Calculated properties

formula & space group & functional & cell volume per atom [Å3/atom] \\
\hline
triclinic C10H18Cl3EuN2O5 & P-1 & r²SCAN+rVV10 & 10.6 \\